Calculated properties

Zn2OSe in I-42d, start: r²SCAN, carriers: holes / G0W0@r²SCAN, with spin-orbit coupling where it matters, at 300 K / G0W0 hole density-of-states effective mass: 3.10 m₀
wurtzite carborundum, start: r²SCAN, carriers: holes / G0W0@r²SCAN, with spin-orbit coupling where it matters, at 300 K / G0W0 hole density-of-states effective mass: 1.66 m₀